Simulation summary

When Mg2AgO6I (R3) is calculated with HSE06 hybrid DFT, the calculated direct band gap is 2.397 eV and the median energy of optical excitations is 11.38 eV. We ran AM05 on BaSrO2 (barium strontium oxide) (P-6m2) (-1% uniaxial strain along [11-20]) and found that its calculated direct band gap is 2.838 eV. When a sheet of C3NH5Cl is calculated with HSE06 hybrid DFT, the calculated direct band gap is 5.568 eV. We ran HSE06 hybrid DFT on Pb3SnS3Se (R3m) and found that its calculated direct band gap is 0.548 eV. We ran SCAN on SnAs4Se7 (P-3m1) and found that its calculated direct band gap is 0.458 eV. When Mg3Al2P4 (magnesium aluminum phosphide) (C2/c) (at 6 GPa) is calculated with HSE06 hybrid DFT, the calculated direct band gap is 2.033 eV and the median energy of optical excitations is 5.476 eV. We ran HSE06 hybrid DFT on Al3BAs3Sb (Amm2) (on the lattice of Al3BP3Sb) and found that its calculated direct band gap is 1.356 eV. We ran PBE0 on YZnPS (R-3m) and found that its calculated direct band gap is 2.719 eV.